Simulation summary

Calculations on an isolated slab with 6 metal-atom layers built from bulk ferroelectric Pca21 HfO2 in the (001) orientation (1 by 2 cell, polar axis c, positive face gains 3 F⁻ and negative face has as many O swapped out for F per 52 Å² cell) with one-shot HSE06 on r2SCAN+rVV10 orbitals and geometries (remark: this method missed its lab check; it may have no barrier to the lower form; only metastable; the k-mesh can miss a band edge) yield a bulk-based ionization potential (IP) of the positive polar face of 8.49 eV and an ionization energy (IE) from the bulk VBM at the face with negative polarization charge of 9.09 eV. With one-shot HSE06 on r2SCAN+rVV10 orbitals and geometries, we obtain for an isolated slab with 5 metal-atom layers built from bulk ferroelectric Pca21 ZrO2 in the (111) orientation (c-axis polarization, per 46 Å² cell: 2 extra OH⁻ on the positive side, 2 extra H⁺ on the negative side) (remark: this method missed its lab check; sensitive to the arrangement of H; the k-mesh can miss a band edge) a bulk-based ionization potential (IP) of the positive polar face of 6.51 eV and an ionization energy (IE) from the bulk VBM at the face with negative polarization charge of 6.49 eV. Calculations on a free-standing (001) film of 6 cation layers cut from tetragonal (P42/nmc) Hf0.5Zr0.5O2 (indexed on a 3.6 × 3.6 × 5.2 Å cell, Hf and Zr in alternate planes, 1×2 cell, bare) with one-shot HSE06 on r2SCAN+rVV10 orbitals and geometries (remark: not checked against measurements; it may have no barrier to the lower form; only metastable; the k-mesh can miss a band edge) yield an energy from the valence band maximum to the vacuum level (average of both surfaces) of 8.39 eV, an electron affinity averaged over both surfaces of 3.08 eV and a calculated band-gap energy (counting any surface states) of 5.31 eV. Calculations on a free-standing brookite TiO2(100) slab with 8 cation layers (indexed with a = 9.2 Å, b = 5.4 Å, c = 5.1 Å, no adsorbates) with HSE06 on r2SCAN+rVV10 geometries (remark: this method missed its lab check; the k-mesh can miss a band edge) yield an IP (bulk VBM, average of both sides) of 8.75 eV.